* amorphous SiO2 with 4.1 OH per nm², reaction O-H* + Ta(NtBu)(NMe2)3 → O-Ta(NtBu)(NMe2)2* + HNMe2 (Ta(NtBu)(NMe2)3 = (tert-butylimido)tris(dimethylamido)tantalum) at a full inhibitor layer of (dimethylamino)trimethylsilane (bound by SiMe3(NMe2) + H* → SiC3H9* + C2H7N; 2.8 per nm²), 1.45 nm² cell, gas at 10 Pa: transition-state theory on HSE06-D3(BJ)//r2SCAN+rVV10 (remark: not checked against measurements; from a constrained structure, not a true saddle; one patch of a glass that a learned potential made; the slab has a lower form; with estimated vibrations) Arrhenius activation energy of the surface reaction starting from the adsorbed state at 250 °C 2.23 eV, common logarithm of the forward reaction rate coefficient (per second, from the adsorbed state) at 250 °C -9.7, lg(k_rev/s⁻¹), T = 250 °C 5.9, log10 of the reactive uptake coefficient at 250 °C -23.3
* a-Si3N4 with 4.3 NH2/nm² and 4.3 NH/nm², reaction C11H19O2* + H2O → Hthd + OH* at a full inhibitor layer of 2,2,6,6-tetramethyl-3,5-heptanedione (enol) (bound by Hthd + NH2* → C11H19O2* + NH3; 1.7 per nm²), 1.16 nm² cell, gas at 10 Pa: transition-state theory on optB88-vdW//r2SCAN+rVV10 (remark: r2SCAN+rVV10 missed its lab check on layers' densities and losses; crowded by its periodic images; its edge-sharing tetrahedra may be unusually reactive; one patch of a glass that a learned potential made; the slab has a lower form) Arrhenius activation energy of the surface reaction starting from the adsorbed state at 250 °C 0.81 eV, common logarithm of the forward reaction rate coefficient (per second, from the adsorbed state) at 250 °C 3.0